When Ga2In3N4As (Imm2) is calculated with DFT (r2SCAN), the theoretical density is 6.465 g cm⁻³, the average nearest-neighbor distance is 2.129 Å, the unit-cell parameter a is 3.517 Å, the lattice parameter b is 3.529 Å, the c-axis lattice parameter is 25.46 Å and the average distance from the In site to the atoms in its nearest-neighbour shell is 2.170 Å.
When ZrTi3S4Se4 (P3m1) is calculated with rev-vdW-DF2, the theoretical density is 4.397 g cm⁻³, the average nearest-neighbor distance is 2.514 Å, the unit-cell parameter a is 3.510 Å, the c-axis lattice parameter is 24.03 Å and the Ti-site bond length averaged over the 6 nearest neighbours is 2.485 Å.
We ran DFT (PBEsol) on chalcopyrite cadmium silicon arsenide and found that its theoretical density is 5.067 g cm⁻³, its average nearest-neighbor distance is 2.435 Å, its unit-cell parameter a is 5.886 Å, its c-axis lattice parameter is 10.98 Å and its Si-site bond length averaged over the 4 nearest neighbours is 2.371 Å. As measured, it has a density of 5.12 g/cm³ (chalcopyrite, from lattice constants) and a = 5.884, c = 10.882 Å (chalcopyrite, 298 K).
When rock-salt lead(II) telluride is calculated with rev-vdW-DF2, the theoretical density is 8.036 g cm⁻³, the average nearest-neighbor distance is 3.258 Å, the unit-cell parameter a is 6.516 Å and the Te-site bond length averaged over the 6 nearest neighbours is 3.258 Å. Experimentally, it has a density of 8.16 g/cm³ (given as specific gravity) and a = 6.462 Å (298 K).